DFT results

- GaN(0001) with every outermost Ga singly capped (OH:H$_{2}$O = 3:1), after adsorptive uptake of 1.9 HF nm⁻², 1.05 nm² slab cell: r2SCAN+rVV10 (remark: a rebuilt layer, which a real surface needn't reach; from a provisional projection; the polar slab has an unscreened field; the starting surface has a lower form) mean ICOHP of the intact back bonds to Ga before the modification (surface N bonded to 1 H of the added atoms) -5.75 eV, mean ICOHP of the intact back bonds to Ga after the modification (surface N bonded to 1 H of the added atoms) -5.64 eV